Computed values

Nb substituting for Te in AuCuTeSe3 in P21/m (1 in 4) was studied in optB88-vdW, where its computed energy separation between the highest filled and lowest empty states equals 0.000 eV.
Within SevenNet-l3i5 (machine-learned potential), a (11-20)-oriented LaAu2ZnAl2 surface in P-3m1 (t_film = 4.4 Å) is found to have a specific surface energy of 0.9 J/m².
Within HISS, a (100)-oriented Cs2MoOBr5 surface in I4mm (t_film = 3.7 Å) is found to have a computed band gap of 3.5 eV.
A neutral Mg-on-Rh antisite (14-fold site) in MgZr3Rh4 in R-3m (32-atom cell) was studied in DFT (r2SCAN), where its electronic DOS in a window of about ±0.4 eV centered on the Fermi energy equals 0.682 states/eV per atom.
Cs2PdSe2 in Pbam was studied in DFT (PBEsol), where its K0 equals 28 GPa.
LaFeSn3 in I4mm was studied in DFT (LDA), where its electronic DOS in a window of about ±0.2 eV centered on the Fermi energy equals 0.532 states/eV per atom.
A neutral vacancy on the In sublattice (V_In) (site 1 of 2) in ordered In0.25Ga0.625Al0.125P in P3m1 (48 atoms/cell) was studied in r2SCAN+D3(BJ)-ATM (remark: doubtful), where its net μ_spin per cell equals 0.374 Bohr magnetons and its maximum site-projected spin moment equals 0.048 Bohr magnetons.
Within PET-OMat-S (machine-learned potential), Hf4Ir4Co4Zn3In in P-43m is found to have a V/N of 15 Å3/atom.
Within DFT (LDA), a Sb substitutional on As (Sb_As) in GeAs2Te4 in R-3m (substituted fraction x = 1/8) (remark: doubtful: it includes the strain energy of another functional's geometry) is found to have a ΔE_sub of -0.1 eV.
Within hybrid DFT (HSE06), a Zn substitutional on Cu (Zn_Cu) in spinel GeCu2O4 in I41/amd (substituted fraction x = 1/8) (remark: not the ground state) is found to have a computed widest band gap in the vicinity of the Fermi level of 3.042 eV, a computed energy separation between the highest filled and lowest empty states of 3.042 eV and a maximum site-projected spin moment of 0.766 Bohr magnetons.
a (010)-oriented Ag2GaS3 surface in Cc (t_film = 6.0 Å) was studied in r2SCAN+D4, where its specific surface energy equals 0.6 J/m².
BaAu2SiS2Se2 in P21212 was studied in hybrid DFT (HSE06), where its median energy of optical transitions equals 6.460 eV.
Within DFT (r2SCAN), Rh12Ti3Al in Fmm2 is found to have a crystal density of 10.42 g/cm³, a mean distance to the closest neighbouring atom of 2.664 Å, an a-axis length of 8.715 Å, a unit-cell parameter b of 10.95 Å, a c lattice constant of 9.397 Å and an average nearest-neighbor distance around Al (CN = 12) of 2.704 Å.
MgZn3O4 in Cmcm was studied in hybrid DFT (HSE06) (remark: doubtful: it includes the strain energy of another functional's geometry), where its ΔEf equals -1.8 eV atom⁻¹.
Within DFT (r2SCAN), HoRh2B2C in I4/mmm (remark: not the ground state) is found to have an electronic DOS in a window of about ±0.2 eV centered on the Fermi energy of 0.900 states/eV per atom, a spin polarization P close to the Fermi level of -65.84 % and a maximum site-projected spin moment of 3.859 Bohr magnetons.
The neutral Ni self-interstitial (Ni_i) in gillardite (H6Cu3NiO6Cl2) (36 atoms/cell) was studied in DFT (r2SCAN), where its electronic DOS in a window of about ±0.4 eV centered on the Fermi energy equals 0.116 states/eV per atom, its spin polarization P close to the Fermi level equals -99.78 %, its net μ_spin per cell equals 10 Bohr magnetons and its maximum site-projected spin moment equals 1.695 Bohr magnetons.
Within DFT (r2SCAN), a (110)-oriented IrPtSi surface in F-43m (t_film = 8.0 Å) is found to have a mean distance to the closest neighbouring atom of 2.408 Å, a slab thickness between the outermost nuclei of 5.966 Å and a shortest interatomic distance of 2.371 Å.
Within DFT (r2SCAN), a Lu substitutional on Ca (Lu_Ca) in davemaoite (calcium metasilicate) in Pm-3m (substituted fraction x = 1/8) is found to have a ΔE_sub of 2.9 eV.
Within DFT (PBEsol), In2AlTe4 in I-42m is found to have a lowest zone-center optical phonon frequency (negative if imaginary) of 38.45 cm^-1.
LaScNi2Sn2 in C2/m was studied in TM, where its electronic DOS in a window of about ±0.4 eV centered on the Fermi energy equals 0.603 states/eV per atom.
Within r2SCAN+rVV10, In2MnTeO8 in Cmmm is found to have a V/N of 12 Å3/atom.
Within DFT (r2SCAN), a neutral vacancy on the P sublattice (V_P) (3-fold site) in SrP4 in P21/c (30-atom cell, P-rich growth conditions) is found to have a formation energy E_f of 1.5 eV.
Within PBE0, the neutral Re self-interstitial (Re_i) in Rb2ReBr6 in Fm-3m (36 atoms/cell) (remark: not the ground state) is found to have a computed widest band gap in the vicinity of the Fermi level of 1.700 eV, a computed energy separation between the highest filled and lowest empty states of 1.543 eV, a net μ_spin per cell of 9 Bohr magnetons and a maximum site-projected spin moment of 2.255 Bohr magnetons.
Ca2ZrPbO6 in R3 was studied in hybrid DFT (HSE06), where its me* equals 0.66 m_0.
A neutral N interstitial in Nb2MoCrN4 in C2/m (32-atom cell, from the pure elements) was studied in BEEF-vdW (remark: doubtful: it includes the strain energy of another functional's geometry), where its formation energy E_f equals 3.1 eV.
Within DFT (PBEsol), a (010)-oriented W3B surface in Cmcm (t_film = 13.8 Å) is found to have a WF of 5.1 eV.
A Pt substitutional on Ru (Pt_Ru) in Ru2Al3 in I4/mmm (substituted fraction x = 1/10) was studied in BLYP, where its electronic DOS in a window of about ±0.4 eV centered on the Fermi energy equals 0.240 states/eV per atom.
Within DFT (r2SCAN), a neutral F interstitial in BeCdSe2 in P-4m2 (32-atom cell) is found to have a maximum host-atom displacement of 0.969 Å.
Within PET-OMat-S+D3(BJ) (machine-learned potential), neutral In on the S site (In_S) in ordered InSe0.5S0.5 in P-3m1 (32-atom supercell, referenced to the pure elements) is found to have a formation energy E_f of 3.0 eV.
A Sn substitutional on Al (Sn_Al) (next to 3 Ag and 9 Al) in AgCu3Al3 in R3m (8.33% Sn-doped) was studied in MS-B86bl, where its electronic DOS in a window of about ±0.4 eV centered on the Fermi energy equals 0.301 states/eV per atom.
Within DFT (r2SCAN), a (110)-oriented Hf5Mn4Ru surface in P4/mmm (t_film = 8.9 Å) is found to have a total magnetic moment per atom of 1.0 μ_B/atom.
Sn substituting for Al in Ga3AlP3Sb in Amm2 (1 in 4) was studied in DFT (r2SCAN), where its a-axis length equals 4.004 Å, its unit-cell parameter b equals 8.068 Å, its c lattice constant equals 11.32 Å, its mean dopant-site bond length (CN = 4) equals 2.605 Å and its change in average atomic volume equals 2.072 %.